First-principles data

Compound, Space group, Functional, Result
BaF2(110) on top of Sr3P2O8(01-12), -, r2SCAN+rVV10, work of separation per unit area 0.736 J/m²; shortest interatomic distance across the interface 2.40 angstrom; interface dipole potential step ΔV -1.00 eV
bilayer SnF4, -, r2SCAN+rVV10, separation energy per unit area 0.519 J/m²; shear stiffness per unit area 59.6 GPa/nm; gap between the layers' outermost nuclei 0.051 angstrom
"film of CdF2(111) on AlP(111)A, coincidence cell 2", -, r2SCAN+rVV10 with HSE06 band edges, E_v(CdF2) - E_v(AlP) -4.41 eV; E_c(CdF2) - E_c(AlP) -1.45 eV
Nb3In, P4/mmm, DFT (r2SCAN), net magnetic moment μ 0.0 μB per atom
MgAl2S4 on ZrS2, -, HSE06 with r2SCAN's spin-orbit shift, calculated E_g(ZrS2) 1.98 eV; calculated E_g(MgAl2S4) 3.02 eV
KMgF3(110) on top of GdScO3(100), -, r2SCAN+rVV10, work of separation per unit area 2.21 J/m²; shortest interatomic distance across the interface 2.01 angstrom; interface dipole potential step ΔV 0.278 eV
film of cubic CdSe(110) on As2Se3(010), -, r2SCAN+rVV10 with HSE06 band edges, E_v(CdSe) - E_v(As2Se3) -0.0807 eV; E_c(CdSe) - E_c(As2Se3) -0.655 eV
CaS(100) on top of NaInSe2(10-14), -, r2SCAN+rVV10, work of separation per unit area 0.927 J/m²; shortest interatomic distance across the interface 2.77 angstrom; interface dipole potential step ΔV -0.959 eV
film of tetragonal GeO2(110) on CuInSe2(101), -, r2SCAN+rVV10 with HSE06 band edges, E_v(GeO2) - E_v(CuInSe2) -2.91 eV; E_c(GeO2) - E_c(CuInSe2) 0.101 eV
Ta7C3, P-3m1, DFT (r2SCAN), ΔE_f -0.5 eV per atom
"I41/amd MoB(001) on Fm-3m CaO(100), fit 2", -, r2SCAN+rVV10, shortest interatomic distance across the interface 2.08 angstrom; interface dipole potential step ΔV 1.78 eV
P63/m PrBr3(10-11) on Pnma CsPbBr3(010), -, r2SCAN+rVV10, work of separation per unit area 0.313 J/m²; shortest interatomic distance across the interface 2.94 angstrom; interface dipole potential step ΔV 0.381 eV